First-principles data

At the DD-r2SCAN level, Si replacing Hf paired with H in an interstitial position in m-hafnium oxide (spin magnetic moments of 0 and 1 μB in charge states +1 and 0, respectively) (remark: one charge is never the lowest (negative U); one vibration describes it poorly; the host also self-traps holes; such values missed their lab check) shows a FWHM at 0 K of the luminescence from hole capture by a centre of charge 0 of 0.50 eV. At the rev-vdW-DF2//r2SCAN+rVV10 level, the etch step (*Si)2CH2 + H(g) → (*Si)CH3 + *Si• (H• breaking the C-Si back bond, from the C side; once the site has reacted with 1 H2) on 4H-SiC(000-1), with one H on each top C atom (0.98 nm² cell) (remark: r2SCAN+rVV10 missed its lab check on barriers; a lower path may exist; for an etchant aimed at that atom, though a free one may go elsewhere; on the hexagonally stacked one of this polytype's two terraces; semilocal DFT tends to lower or remove radicals' barriers) shows an energy barrier from the adsorbed reactants to the transition state of 0.21 eV, a transition-state energy relative to the separated reactants of 0.11 eV, an Ea,rev of 1.87 eV and an Ea,overall (largest value of later-state energy minus earlier-state energy) of 0.21 eV. At the TASK level, a near-interface H interstitial at Al2SiO5 on GaN(0001) (a-Al2SiO5 on N-face GaN(000-1), interface 2, 2.8 Å into the a-Al2SiO5, 1 O neighbours for q = +1, 1 Al for q = -1) (remark: one site in one model; a metastable level in HSE06; its depth differs with its charge; the same calculation in HSE06 missed its lab check) shows an Et − Ev (0/-1), GaN of 0.32 eV. At the r2SCAN + Landauer transport level, Ta at the Σ13 (320)[001] symmetric tilt grain boundary in fcc Cu (substituting for Cu, 1.45 solute atoms per nm²) (remark: this method missed its lab check on pure metals' clean boundaries; may not be converged) shows a segregation-induced change in GB specific resistance of 0.296 fΩ m², a RA product of 0.414 fΩ m², a mean probability of electron backscattering at the interface of 32.5 % and a G/A (Landauer) of 0.7868 ×10¹⁵ S/m². According to PBEsol on rescaled r2SCAN geometries, a freestanding 1.18-nm-diameter nanowire oriented along the [2-1-10] direction of niobium disilicide (NbSi2) in P6_222 (36-atom Nb12Si24 repeat unit) (remark: not checked against measurements; partly reconstructed from the ideal cut) has a formation energy per atom relative to the parent bulk crystal at 0 K of 0.776 eV per atom and an effective surface energy γ_eff at 0 K (excess energy per nominal area) of 2.53 J m⁻². At the r2SCAN on r2SCAN+rVV10 geometries level, one H2O molecule in amorphous LaAlO3 (remark: not checked against measurements; a learned potential made the glass; for the intact gas, which may also react with the glass; in some cells a lower site may be missing, or a structure isn't fully relaxed) shows a solution energy E_sol at the lowest-energy site (gas-phase reference, negative = bound, median over 5 simulation cells) of -0.81 eV. According to HSE06, a substitutional As dopant paired with a substitutional Se dopant in diamond cubic silicon in Fd-3m (charge 0, spin 1/2, about C3v symmetry, nucleus: Se with 3 Si at 2.41 Å, part of the defect, 2.41 Å from the atom with the most spin) (remark: probably depends on the cell's size; the isotropic part lacks core polarization; in a test radical the isotropic part was over 25% off the all-electron value) has a ⁷⁷Se A-tensor principal component of least magnitude of 971 MHz, a ⁷⁷Se A-tensor principal component (middle by magnitude) of 971 MHz and a largest-magnitude principal value of the ⁷⁷Se hyperfine tensor of 1013 MHz. According to r2SCAN ΔSCF on r2SCAN+rVV10 geometries, a Cl atom (in CH3AlCl; bonded to Al, and to Ti of the surface) of the adsorbed product of the step AlMe2Cl → AlMeCl* + Me* on clean TiN(100) slab (coverage = 0.86/nm2) (remark: its lab check passed, but had no case like this; the program warned about the relaxation's electronic state; the product may have lower forms) has a Cl 2p3/2 binding energy (referenced to the Fermi level, calibrated to one measured line) of 199.64 eV. At the RPBE on rescaled r2SCAN geometries level, B trapped at a vacancy of N in WN in Pm-3m (B next to 6 W, including the vacancy's formation, B taken from α-rhombohedral B, removed N referred to the pure element) (remark: not checked against measurements; a site further from the vacancy may bind it more) shows an energy of solution ΔE_sol (ZPE not included) of 2.26 eV. At the rev-vdW-DF2 level, HCHO(ads) on F-precovered Rh(111) with an F areal density of 11.9 × 10^14 cm⁻² (simulation cell of 1.01 nm² in the surface plane) shows a total net Bader charge summed over the adsorbate atoms of 0.24 e, a ΔWF on adsorption of -1.09 eV and a harmonic ν_max of the adsorbate of 3027 cm⁻¹. At the HSE06 ΔSCF on r2SCAN geometries level, Ca replacing Y paired with the O vacancy in cubic yttrium oxide in Ia-3 (charge +1, on the Y site with 6 O at 2.28 Å, atom: O with 3 Y at 2.24 to 2.29 Å and 1 Ca at 2.33 Å, 2.3 Å from the defect) (remark: such values missed their lab check) shows a ΔEB(O 1s) relative to the perfect crystal of 0.22 eV. At the HSE06 on r2SCAN+rVV10 geometries level, polar orthorhombic (Pca21) Hf0.5Zr0.5O2 with Sc on 6.25% of the cation sites and H on 3.12% of the anion sites (fully relaxed Hf15Zr15Sc2O62H2 supercell, one special quasi-random structure) (remark: not checked against measurements) shows a calculated E_gap (counting any defect levels) of 5.61 eV. According to r2SCAN+rVV10, a neutral Te atom on As's site in adsorbate-free GaAs(110) (1.35 nm² slab cell) has a Bader atomic charge of Te in layer 1 of -0.52 e, a net Bader charge on the Te atom in the second atomic layer of -0.54 e, a Bader atomic charge of Te in layer 3 of -0.57 e, a Te Bader charge (4th atomic layer) of -0.56 e and a Bader atomic charge of Te in layer 6 of -0.56 e. At the PBEsol on HSE06 geometries level, a substitutional Mn dopant in diamond-cubic germanium in Fd-3m (at the measured lattice, charge -1, spin 2, about Cs symmetry, nucleus: Mn with 4 Ge at 2.46 to 2.50 Å, part of the defect and with the most spin) shows a net spin within the atom's Voronoi cell of 3.929 electrons. According to RPBE on r2SCAN+rVV10 geometries, a shorted metal-ferroelectric-metal structure of Pca2_1 HfO2(111) with Ru(0001) as top and bottom electrodes (6 cation planes thick, hcp Ru strained to fit the film, abrupt single-domain model, polarization counted from cubic fluorite, with 1/2 H added for each outermost cation at its top interface, at the bottom electrode) (remark: the same calculation in r2SCAN+rVV10 missed its lab check; includes any change in the interface's bonding) has an n-type SBH difference between polarization states (away from minus toward the electrode) of -0.20 eV. According to r2SCAN, As replacing O in monoclinic zirconia (O site type: 3 × Zr at mean 2.09 Å, spin polarization 0 μB at q = +5 and 1 μB at q = +4, metastable minimum used for q = +4) (remark: it has rearranged away from the named sites; one charge is never the lowest (negative U); such energies were too low in their lab check) has a classical (Franck-Condon) emission energy for radiative electron capture at charge +5 of 1.14 eV. At the HSE06-D3(BJ)//r2SCAN+rVV10 level, the reaction AlCl3(DME)* + 3 H* (on O) → Al vacancy holding 3 H + AlCl3(DME)(g) (DME = 1,2-dimethoxyethane) at a top Al atom (originally bonded to 3 O) on pristine α-Al2O3(0001) (lateral cell area of 1.37 nm²) (remark: not checked against measurements; a state may be metastable) shows an etch product desorption energy of 3.80 eV. At the r2SCAN on HSE06 geometries level, C replacing B paired with the B vacancy in h-boron nitride in P6_3/mmc (at the measured lattice, charge 0, spin 1, about Cs symmetry, nucleus: C with 3 N at 1.30 to 1.40 Å, part of the defect, 3.97 Å from the atom with the most spin) (remark: not fully relaxed; in a test radical the isotropic part was over 25% off the all-electron value) shows an A_iso(¹³C) of -2.31 MHz and a b(¹³C) (where A∥ = a + 2b) of 1.46 MHz. According to LAK on r2SCAN geometries, an In atom (bonded to 6 O; 3.58 Å from the defect) at an O vacancy holding two H (charge +2; as one H on metal and a hydroxyl; the missing O was bonded to 3 In and 1 Ga; nearest metals Ga at 2.0 Å, In at 2.1 Å, In at 2.2 Å, In at 2.4 Å and In at 3.6 Å) in amorphous In-Ga-O with In:Ga = 3:1 (remark: such values missed their lab check, which had only other elements; a learned potential made the glass; the sign means little, as η is near 1) has a ¹¹⁵In nuclear quadrupole coupling constant (C_Q) of 213 MHz. According to rev-vdW-DF2, the reaction Ru(C2H5)Cp(CO)2* → Ru(C2H5)Cp(CO)* + CO* on Ru(0001) precovered with 7.5 NH per nm² (simulation cell of 1.59 nm² in the surface plane) (remark: the layer has a lower arrangement that the search missed) has a length of the breaking Ru-C bond in the transition state of 2.48 Å, a transition-state imaginary-mode wavenumber with immobile slab atoms, sign dropped of 99 cm⁻¹, a q_Bader(ads) at the TS of -1.09 e and a ΔZPE‡ (forward) of -0.05 eV. According to r2SCAN, a Zn atom (bonded to 4 O and 1 H; to 5 O without the defect; 1.79 Å from the defect) at an O vacancy holding one H (charge +1; as H on metal; the missing O was bonded to 2 In and 2 Zn; nearest metals Zn at 1.7 Å, Zn at 1.8 Å, In at 2.5 Å, In at 2.7 Å and Zn at 3.6 Å) in amorphous phase of In-Ga-Zn-O with 3:1:1 cation stoichiometry (remark: such values missed their lab check; a learned potential made the glass) has a C_Q (e²qQ/h) of ⁶⁷Zn of 18.4 MHz and a quadrupole asymmetry parameter η of 0.33. At the r2SCAN molecular dynamics level, one impact of a neutral 5 eV H atom on rearranged NH2/NH-functionalized a-Si3N4 surface (θ = 0°, aim point 0.1 Å from the topmost Si atom, impact parameters 0.60 Å to H at 0.7 Å above the top and 0.66 Å to N at the top, T = 0 K, depth positive below the host's topmost atom and negative above) (remark: one trajectory, not a mean; a learned potential made the glass) shows an Ek(slab) after 0.3 fs of 0.00 eV, an Ek(slab) after 2.3 fs of 0.00 eV, an Ek(slab) after 4.4 fs of 0.00 eV, an Ek(slab) after 6.4 fs of 0.01 eV, an Ek(slab) after 8.5 fs of 0.28 eV and an Ek(slab) after 8.9 fs of 0.43 eV. According to r2SCAN, the (001) surface of IrSi in Pnma (MnP-type structure, axes b < a < c, 18.8 Å slab, with a stepped cut in a cell of 5.54 × 6.50 Å, for the Ir atom 0.98 Å below the outermost atom) (remark: r2SCAN probably overstates the clean faces' magnetism) has a partial charge from Bader analysis of -1.46 e and a closest Ir-Si contact of 2.354 Å. According to rev-vdW-DF2, the surface reaction NH3(ads) + Br(ads) → NH2(ads) + HBr(ads) on Mo(321) bearing 6.3 preadsorbed Br per nm² (simulation cell of 1.11 nm² in the surface plane) (remark: this method missed its lab check on clean surfaces' barriers; the layer rearranges into a higher form than its reference, and a lower one may exist) has an activation barrier from reactants adsorbed at infinite separation of 1.70 eV.